When the initial uptake of HfCl4 after the inhibitor acetic acid (100 Pa; a full layer wherever it stays) on TiN(111) with a monolayer of O occupying the next N sites and an H:O ratio of 1:3 in that layer, versus amorphous SiO2 with 4.1 OH per nm² (precursor at 10 Pa) is calculated with transition-state theory on rev-vdW-DF2//r²SCAN+rVV10 (no better than guessing on published processes) (remark: this method missed its lab check on sticking probabilities; first steps on ideal surfaces, not a film's selectivity; one patch of a glass that a learned potential made; the slab has a lower form; this approach missed its lab check on selectivity; uptake on SiO2 may be too low; uptake on oxidised TiN is rough), the log10 of the uptake rate on oxidised TiN over that on SiO2 at 150 °C is 5.4.
When a F-for-C substitution in 4H-carborundum [P63mc] (4H polytype, charge +2, spin 1/2, on the quasi-cubic site of C, about Cs symmetry, nucleus: Si with 4 C at 1.88 to 1.89 Å, 3.14 Å from the atom with the most spin) is calculated with PBEsol on HSE06 geometries (remark: this charge is never the stable one; the isotropic part lacks core polarization), the Si-29 contact hyperfine constant is -104 MHz and the anisotropic ²⁹Si hyperfine constant b (A∥ = a + 2b) is -1.24 MHz.